Computed values

When monoclinic MoZr₃N₅ [C2/m] is calculated with r²SCAN, the energy relative to competing phases is 38 meV atom⁻¹, the energy of cohesion is 6.68 eV atom⁻¹ and the electronic density of states at the Fermi level N(EF) is 0.01 per eV per atom.

When triclinic ScPdZnF₇ [P1̄] is calculated with r²SCAN, the energy relative to competing phases is 52 meV atom⁻¹ and the energy of cohesion is 4.43 eV atom⁻¹.

When monoclinic Ga₂Mg₂PN₅ [Pc] is calculated with r2SCAN+rVV10, the energy relative to competing phases is 10 meV atom⁻¹.

We ran r²SCAN on tetragonal Cu₈Pb₃O₁₆ [P4̄] and found that its energy relative to competing phases is 61 meV atom⁻¹ and its electronic density of states at the Fermi level N(EF) is 0.34 per eV per atom.

When tetragonal MoWB [P4/mbm] is calculated with r²SCAN (remark: with spin-orbit coupling), the energy relative to competing phases is 55 meV atom⁻¹.

We ran r²SCAN on Co2Pd3Zn4 [I4/mmm] and found that its energy relative to competing phases is 31 meV atom⁻¹ and its electronic density of states at the Fermi level N(EF) is 0.38 per eV per atom.

We ran r²SCAN on RuCuZn2 [Fm-3m] and found that its energy relative to competing phases is 85 meV atom⁻¹ and its electronic density of states at the Fermi level N(EF) is 0.25 per eV per atom.

We ran r2SCAN+rVV10 on triclinic VNbO₄F₂ [P1] and found that its energy relative to competing phases is 9 meV atom⁻¹.

When tetragonal WTiB₂ [I4₁md] is calculated with r²SCAN (remark: with spin-orbit coupling), the energy relative to competing phases is 41 meV atom⁻¹.

We ran r2SCAN+U on monoclinic VMn₂O₅ [C2/c] and found that its energy relative to competing phases is 35 meV atom⁻¹.

We ran r2SCAN+rVV10 on monoclinic Fe₂Mg₂Se₅ [P2/c] and found that its energy relative to competing phases is 51 meV atom⁻¹ and its electronic density of states at the Fermi level N(EF) is 0.34 per eV per atom.

When rhombohedral Mo₃PN₄ [R3m] is calculated with r2SCAN+rVV10, the energy relative to competing phases is 23 meV atom⁻¹, the energy of cohesion is 5.70 eV atom⁻¹ and the electronic density of states at the Fermi level N(EF) is 0.28 per eV per atom.

We ran r²SCAN on monoclinic CdTeS₃ [P2₁/c] and found that its energy relative to competing phases is 60 meV atom⁻¹.

When monoclinic MoLi₂Te₃ [Pc] is calculated with r²SCAN, the energy relative to competing phases is 44 meV atom⁻¹.

We ran r²SCAN on TaW2Mn4B4 [I4/mmm] and found that its energy relative to competing phases is 128 meV atom⁻¹ and its electronic density of states at the Fermi level N(EF) is 0.49 per eV per atom.

We ran r2SCAN+rVV10 on ScAg3Sb2 [P4mm] and found that its energy relative to competing phases is 29 meV atom⁻¹ and its electronic density of states at the Fermi level N(EF) is 0.25 per eV per atom.

We ran r²SCAN on monoclinic Zn₆Mn₄Mg₂K₃P₉ [Cm] and found that its energy relative to competing phases is 32 meV atom⁻¹.

When NbPO5 [C2/c] is calculated with r²SCAN, the energy relative to competing phases is 201 meV atom⁻¹.

When MnCuPo2 [P4/nmm] is calculated with r²SCAN (remark: with spin-orbit coupling), the energy relative to competing phases is 93 meV atom⁻¹.

We ran r2SCAN+rVV10 on triclinic MoVO₅F [P1] and found that its energy relative to competing phases is 38 meV atom⁻¹.

We ran r2SCAN+rVV10 on trigonal SnBiTe₃ [P3̄1m] and found that its energy relative to competing phases is 47 meV atom⁻¹.

We ran r²SCAN on tetragonal SnZnAu₃Fe₃Mo [P4mm] and found that its energy relative to competing phases is 62 meV atom⁻¹.

We ran r²SCAN on orthorhombic PtPdMn [Pmmm] and found that its energy relative to competing phases is 8 meV atom⁻¹ and its electronic density of states at the Fermi level N(EF) is 0.41 per eV per atom.

We ran r2SCAN+U on triclinic Ta₁₀Cu₉F₆₀ [P1̄] and found that its energy relative to competing phases is 22 meV atom⁻¹ and its electronic density of states at the Fermi level N(EF) is 0.14 per eV per atom.